First-principles data

## orthorhombic SrCd₂ (Imma, no. 74), r2SCAN structure, axes a < b < c
PBEsol + Boltzmann transport with a constant mean free path results
remark: the same calculation in r2SCAN missed its lab check
ordinary Hall coefficient R_0 at 295 K in a weak field parallel to a (negative for electron-like carriers): -1.55 ×10⁻¹⁰ m³/C
initial slope dρ_H/dB of the ordinary Hall resistivity for B ∥ b at 295 K (negative if electron-like): 2.61 ×10⁻¹⁰ m³/C
weak-field ordinary Hall constant at 295 K for a c-axis field (positive if hole-like): 0.895 ×10⁻¹⁰ m³/C
ordinary R_H at 295 K (low-field limit, directional average, negative if electron-like): 0.652 ×10⁻¹⁰ m³/C

## cyclic CH(CH₂CH₃)CH₂CH₂CH₂CH₂ adsorbed on the Rh(211) surface
r²SCAN+rVV10//rev-vdW-DF2 results
remark: the same calculation in rev-vdW-DF2 missed its lab check; the slab's lower magnetic state isn't used
energy of adsorption (negative = exothermic): -1.22 eV
formation energy relative to CH₄(g) and H₂(g): 4.05 eV